LDA run on Ga2Al3 [Immm], neutral Al-on-Ga antisite, 35-atom cell finished: electronic DOS in a window of about ±0.4 eV centered on the Fermi energy = 0.386 states/eV per atom